Simulation summary

crystal	space group	system	method	remark	result	measured
BN	P-6m2	C substituting for N (site 2 of 2), 1/18 substitution	r²SCAN+rVV10	-	net magnetic moment of the simulation cell (spin only) 1 Bohr magnetons; maximum local spin moment 0.315 Bohr magnetons	-
BiSbTe3	-	Si substituting for Sb (5-fold site) in a sheet, 1/6 substitution	GGA-PBEsol	doubtful	WF 4.2 eV	-
2H-CdI2	-	2D form, 2 monolayers	LAK	-	conduction-band effective mass 0.47 m_0	-
InAl3	P63/mmc	(0001) surface, 10.3 Å film	GGA-PBE	-	nearest-neighbor distance averaged over all atoms 2.917 angstrom; slab thickness between the outermost nuclei 8.644 angstrom; minimum atomic pair distance r_min 2.873 angstrom	-
Sb2Se3	Pnma	2D form, 4 monolayers	HSE06@PBE	-	E_vac − E_CBM 4.1 eV	Sb2Se3 (Pnma): electron affinity 4.15 eV
SnGe2	P3m1	neutral Ge on the Sn site (site 2 of 2), Ge-rich limit, 24-atom supercell	GGA-PBE	-	formation enthalpy 0.1 eV	-
AlCuTe2	P-3m1	neutral Cu on the Te site, simulation box of 36 atoms	GGA-PBEsol	-	mean outward displacement of first-shell atoms from the defect site -0.524 angstrom; maximum host-atom displacement 1.194 angstrom	-
GaBP2	R3m	neutral Ga-on-P antisite (next to 3 B and 1 Ga), under +1.6% of biaxial strain in the (0001) plane ({111} on the underlying cubic axes), 28-atom cell, from the pure elements	MACE-MPA-0 (machine-learned potential)	-	formation enthalpy 0.5 eV	-